Simulation summary

| Compound | Symmetry | System | Functional | Remark | Result |
|---|---|---|---|---|---|
| La16SiSb11Bi4 | I-42m | - | DFT-r2SCAN | - | near-Fermi-level density of states (DOS, window half-width ≈ 0.4 eV) 0.320 states/eV per atom |
| La2Ni4GeSi3 | P-4m2 | - | DFT (LDA) | - | near-Fermi-level density of states (DOS, window half-width ≈ 0.4 eV) 0.638 states/eV per atom |
| La2Ni3P4 | P-4m2 | - | DFT (LDA) | - | near-Fermi-level density of states (DOS, window half-width ≈ 0.4 eV) 0.399 states/eV per atom |
| CaAgAl6 | P4/mmm | - | DFT (LDA) | - | near-Fermi-level density of states (DOS, window half-width ≈ 0.4 eV) 0.269 states/eV per atom |
| LaCoIn5 | P4/mmm | Pd incorporated on the Co sublattice, 1 of 4 replaced | DFT-PBEsol | - | near-Fermi-level density of states (DOS, window half-width ≈ 0.4 eV) 0.471 states/eV per atom |
| AgInSn2 | P4/mmm | Pb incorporated on the Ag sublattice, 1 of 9 replaced | rev-vdW-DF2 | - | near-Fermi-level density of states (DOS, window half-width ≈ 0.4 eV) 0.409 states/eV per atom |
| CaPdAlGe | R3m | - | DFT-PBEsol | - | near-Fermi-level density of states (DOS, window half-width ≈ 0.4 eV) 0.466 states/eV per atom |
| MgScNiCu | F-43m | neutral Mg on the Cu site, 32-atom host supercell | DFT (LDA) | - | near-Fermi-level density of states (DOS, window half-width ≈ 0.4 eV) 0.673 states/eV per atom |
| La5SnTe4 | I4/m | Lu incorporated on the La sublattice (next to 1 Sn and 5 Te), 1 of 15 replaced | optPBE-vdW | - | near-Fermi-level density of states (DOS, window half-width ≈ 0.4 eV) 0.638 states/eV per atom |
| Sr2WAgO6 | C2/m | neutral Sr vacancy, 30-atom cell | DFT-HSE06 | doubtful: a missing or small moment may come from starting with too little spin, or none | near-Fermi-level density of states (DOS, window half-width ≈ 0.4 eV) 0.093 states/eV per atom |
| Sr3Ti2RuO9 | P-3m1 | Ba substituting for Sr (site 2 of 2), 1 in 6 | SCAN+rVV10 | - | near-Fermi-level density of states (DOS, window half-width ≈ 0.4 eV) 0.154 states/eV per atom; spin polarization P close to the Fermi level -98.60 %; net magnetic moment of the simulation cell (spin only) 4 μ_B; maximum site-projected spin moment 1.450 μ_B |
| Pt2AgGa | P4/mmm | Ge incorporated on the Ga sublattice, 1 of 8 replaced | r2SCAN+SOC | - | near-Fermi-level density of states (DOS, window half-width ≈ 0.4 eV) 0.249 states/eV per atom |